monoclinic ordered PbZr₀.₅Ti₀.₅O₃ in Cm, monoclinic, -4.5% (010) biaxial strain, out-of-plane dimension fixed
functional: MACE-MPA-0 (machine-learned potential)
wavenumber of the lowest-lying optical phonon at the Brillouin zone centre (negative if imaginary): 26.74 cm-1

hexagonal tungsten monohydride in P6₃/mmc, hexagonal, -4.5% isotropic strain within the (0001) plane
functional: PBEsol
wavenumber of the lowest-lying optical phonon at the Brillouin zone centre (negative if imaginary): 150.7 cm-1

cubic Ir₂CuSn in Fm3̄m, cubic
functional: r2SCAN
wavenumber of the lowest-lying optical phonon at the Brillouin zone centre (negative if imaginary): 127.2 cm-1

Na2TiCrSe4 in P2/m
functional: PBEsol
wavenumber of the lowest-lying optical phonon at the Brillouin zone centre (negative if imaginary): 70.44 cm-1

MoS3 in Pnma
functional: r2SCAN+rVV10
wavenumber of the lowest-lying optical phonon at the Brillouin zone centre (negative if imaginary): 32.85 cm-1

TaCr2 in Fd-3m, +1.5% biaxial strain in the (111) plane
functional: HSE06
wavenumber of the lowest-lying optical phonon at the Brillouin zone centre (negative if imaginary): 148.8 cm-1

MgY2S3 in P-3m1
functional: PBEsol
wavenumber of the lowest-lying optical phonon at the Brillouin zone centre (negative if imaginary): 124.2 cm-1
ρab (phonon-limited, 300 K): 27.74 uOhm cm
ρph(300 K) along c: 258.9 uOhm cm
electron-phonon coupling constant λ: 0.454
mean free path of electrons at 300 K: 7.439 nm

tetragonal scheelite BVO in I4₁/a, tetragonal, +1.5% isotropic strain within the (110) plane
functional: PBEsol
wavenumber of the lowest-lying optical phonon at the Brillouin zone centre (negative if imaginary): 50.96 cm-1
average ε∞: 7.096
static refractive index n(0) averaged over directions: 2.664
experimental value: unstrained BiVO4 (phase not stated): refractive index 2.45 (at 670 nm, mean index)

monoclinic B₃PAsSb in Cm, monoclinic
functional: r2SCAN
wavenumber of the lowest-lying optical phonon at the Brillouin zone centre (negative if imaginary): 155.8 cm-1
lattice thermal conductivity (κxx + κyy + κzz)/3 at 300 K: 150.7 W m-1 K-1
average lattice thermal conductivity of the isotopically pure crystal at 300 K: 174.8 W m-1 K-1

trigonal Cs₂AgRhH₆ in P3̄m1, trigonal
functional: PBEsol
wavenumber of the lowest-lying optical phonon at the Brillouin zone centre (negative if imaginary): 13.51 cm-1
average ε∞: 3.974
static refractive index n(0) averaged over directions: 1.994
double refraction (ne − no): 0.380

monoclinic RaS₂ in C2/c, monoclinic
functional: PBEsol
wavenumber of the lowest-lying optical phonon at the Brillouin zone centre (negative if imaginary): 50.97 cm-1
average ε∞: 5.240
static refractive index n(0) averaged over directions: 2.289

tetragonal Ba₃Sc₂O₆ in I4/mmm, tetragonal
functional: PBEsol
wavenumber of the lowest-lying optical phonon at the Brillouin zone centre (negative if imaginary): 67.57 cm-1
average ε∞: 4.383
lattice thermal conductivity (κxx + κyy + κzz)/3 at 300 K: 3.833 W m-1 K-1
κL (⊥ c, 300 K): 4.306 W m-1 K-1
κL along the c axis at 300 K: 2.886 W m-1 K-1
average lattice thermal conductivity of the isotopically pure crystal at 300 K: 3.838 W m-1 K-1

tetragonal Sr₃Sc₂O₅S in P4/mmm, tetragonal, +2.25% (001) biaxial strain, out-of-plane dimension fixed
functional: PBEsol
wavenumber of the lowest-lying optical phonon at the Brillouin zone centre (negative if imaginary): -52.55 cm-1
average ε∞: 4.650
static refractive index n(0) averaged over directions: 2.156
double refraction (ne − no): -0.009

ZnO in P3m1, -2.4% biaxial strain in the (0001) plane
functional: HSE06
wavenumber of the lowest-lying optical phonon at the Brillouin zone centre (negative if imaginary): 56.72 cm-1

Na4H4TeS3 in Cm
functional: MACE-MPA-0+D3(BJ) (machine-learned potential)
wavenumber of the lowest-lying optical phonon at the Brillouin zone centre (negative if imaginary): 15.95 cm-1

rhombohedral ordered Cd₀.₄Hg₀.₄Zn₀.₂Se in R3m, rhombohedral, -1.2% isotropic strain within the (101̄0) plane
functional: PBEsol
wavenumber of the lowest-lying optical phonon at the Brillouin zone centre (negative if imaginary): 17.94 cm-1

hexagonal SrLiBi in P6̄m2, hexagonal
functional: HSE06
wavenumber of the lowest-lying optical phonon at the Brillouin zone centre (negative if imaginary): 76.75 cm-1

tetragonal CaPtN in P4₂/mmc, tetragonal
functional: SevenNet-l3i5 (machine-learned potential)
wavenumber of the lowest-lying optical phonon at the Brillouin zone centre (negative if imaginary): 59.25 cm-1

tetragonal LaFe₂Ge₂ in I4/mmm, tetragonal, uniaxial [100] strain of +1.6%
functional: r2SCAN
wavenumber of the lowest-lying optical phonon at the Brillouin zone centre (negative if imaginary): 107.5 cm-1

trigonal PbClI in P3m1, trigonal
functional: rVV10
wavenumber of the lowest-lying optical phonon at the Brillouin zone centre (negative if imaginary): 62.40 cm-1

cubic Sr₂AuAs in Fm3̄m, cubic
functional: optB88-vdW
wavenumber of the lowest-lying optical phonon at the Brillouin zone centre (negative if imaginary): 68.13 cm-1

tetragonal KLi₂VO₄ in I4̄2m, tetragonal
functional: SOGGA11
remark: doubtful: it relaxed to a cell whose proportions differ from the given one's by over 8%
wavenumber of the lowest-lying optical phonon at the Brillouin zone centre (negative if imaginary): -57.96 cm-1
average ε∞: 2.837
static refractive index n(0) averaged over directions: 1.684
double refraction (ne − no): 0.029

CaLaPd2As2 in P-3m1
functional: PBEsol
wavenumber of the lowest-lying optical phonon at the Brillouin zone centre (negative if imaginary): 58.78 cm-1

cubic PtPdNi₄ in F4̄3m, cubic, constrained to the MnPdNi₄ lattice
functional: MACE-MPA-0 (machine-learned potential)
wavenumber of the lowest-lying optical phonon at the Brillouin zone centre (negative if imaginary): 58.90 cm-1

cubic ScRuCoIn in F4̄3m, cubic
functional: HSE06
wavenumber of the lowest-lying optical phonon at the Brillouin zone centre (negative if imaginary): 188.1 cm-1

rhombohedral BaSrPtGa in R3m, rhombohedral
functional: HSE06
wavenumber of the lowest-lying optical phonon at the Brillouin zone centre (negative if imaginary): 52.62 cm-1

orthorhombic ordered Mg₀.₂₅Zn₀.₇₅Se₀.₇₅Te₀.₂₅ in Amm2, orthorhombic, -1.5% isotropic strain within the (001) plane
functional: PBEsol
wavenumber of the lowest-lying optical phonon at the Brillouin zone centre (negative if imaginary): 45.15 cm-1

orthorhombic TiIrPtNi in Pmmm, orthorhombic
functional: HSE06
wavenumber of the lowest-lying optical phonon at the Brillouin zone centre (negative if imaginary): 117.8 cm-1

trigonal GeSi₁₀C in P3m1, trigonal, -3% (0001) biaxial strain, out-of-plane dimension fixed
functional: PBEsol
wavenumber of the lowest-lying optical phonon at the Brillouin zone centre (negative if imaginary): 60.86 cm-1

monoclinic ordered Cs₁.₅K₀.₅AgP in Pm, monoclinic
functional: r2SCAN
wavenumber of the lowest-lying optical phonon at the Brillouin zone centre (negative if imaginary): 42.91 cm-1

tetragonal YIn₂Al in P4/mmm, tetragonal
functional: PBEsol
wavenumber of the lowest-lying optical phonon at the Brillouin zone centre (negative if imaginary): 96.77 cm-1
ρab (phonon-limited, 300 K): 11.69 uOhm cm
ρph(300 K) along c: 13.62 uOhm cm
electron-phonon coupling constant λ: 0.412
mean free path of electrons at 300 K: 10.22 nm

NbW2C2N in Amm2
functional: HISS
wavenumber of the lowest-lying optical phonon at the Brillouin zone centre (negative if imaginary): 208.8 cm-1